First-principles data

Ti(HCl)(NH2)Cl adsorbed on N/Ti-terminated TiN(100)
functional: rev-vdW-DF2
Ti-N bond length within the adsorbate: 2.03 Å
longest N-H bond length within the adsorbate: 1.03 Å